DFT results

## Mn-substituted Pbca Hf<sub>0.5</sub>Zr<sub>0.5</sub>O<sub>2</sub> (antipolar orthorhombic), Mn/(all cations) = 9.38%, compensating O vacancy site fraction = 4.69%, cell and ions relaxed to zero stress, single Zr<sub>15</sub>Hf<sub>14</sub>Mn<sub>3</sub>O<sub>61</sub> SQS cell
LDA results
remark: not checked against measurements
energy relative to the polar Pca21 phase: -16.5 meV per formula unit

## antipolar orthorhombic (Pbca) HfO2 with Al on 12.5% of the cation sites and compensating vacancies on 3.12% of the O sites, with the dopants filling adjacent cation planes in turn, normal to the polar phase's b axis, fully relaxed Hf<sub>28</sub>Al<sub>4</sub>O<sub>62</sub> supercell
HSE06 on r2SCAN+rVV10 geometries results
remark: not checked against measurements
energy relative to the polar Pca21 phase: 15.5 meV per formula unit

## Ni-doped monoclinic ZrO<sub>2</sub> (P21/c) with Ni on 6.25% of cation sites and charge-compensating vacancies on 3.12% of O sites, cell and ions relaxed to zero stress, single Zr<sub>30</sub>Ni<sub>2</sub>O<sub>62</sub> SQS cell
r2SCAN+rVV10 results
remark: not checked against measurements
energy relative to the polar Pca21 phase: -39.4 meV per formula unit

## HfO<sub>2</sub> with the monoclinic P21/c structure and dual cation substitution by Lu (6.25%) and Ta (6.25%), cell and ions relaxed to zero stress, single Hf<sub>28</sub>Lu<sub>2</sub>Ta<sub>2</sub>O<sub>64</sub> SQS cell
PBEsol results
remark: not checked against measurements
energy relative to the polar Pca21 phase: -56.8 meV per formula unit

## 6.25 cat.% La + 6.25 cat.% Al co-doped tetragonal HfO<sub>2</sub> (P42/nmc) with compensating O vacancies on 3.12% of O sites, cell and ions relaxed to zero stress, single Hf<sub>28</sub>La<sub>2</sub>Al<sub>2</sub>O<sub>62</sub> SQS cell
r²SCAN results
remark: the same calculation in r2SCAN+rVV10 missed its lab check; the polar phase is strongly distorted; the tetragonal cell is distorted, and is tetragonal only on average
energy relative to the polar Pca21 phase: -39.6 meV per formula unit

## Ti-doped antipolar orthorhombic Pbca ZrO<sub>2</sub> with 18.8% of the cation sites occupied by Ti, cell and ions relaxed to zero stress, single Zr<sub>26</sub>Ti<sub>6</sub>O<sub>64</sub> SQS cell
r²SCAN results
remark: not checked against measurements
energy relative to the polar Pca21 phase: 8.9 meV per formula unit

## tetragonal (P42/nmc) phase of HfO<sub>2</sub> doped with Ca on 3.12% of cation sites, with 1.56% of the O sites vacant for charge compensation, cell and ions relaxed to zero stress, single Hf<sub>31</sub>CaO<sub>63</sub> SQS cell
r²SCAN results
remark: the same calculation in r2SCAN+rVV10 missed its lab check; the tetragonal cell has distorted in this method
energy relative to the polar Pca21 phase: 52.1 meV per formula unit

## P21/c ZrO<sub>2</sub> co-doped with 6.25% La and 6.25% Al on the cation sublattice, charge-compensated by vacancies on 3.12% of O sites, cell and ions relaxed to zero stress, single Zr<sub>28</sub>La<sub>2</sub>Al<sub>2</sub>O<sub>62</sub> SQS cell
PBEsol results
remark: not checked against measurements; the polar phase is strongly distorted
energy relative to the polar Pca21 phase: -28.5 meV per formula unit